Simulation summary

AuICl (I-42d) by rev-vdW-DF2 -> density 6.59 g/cm³, energy above competing phases 9 meV/atom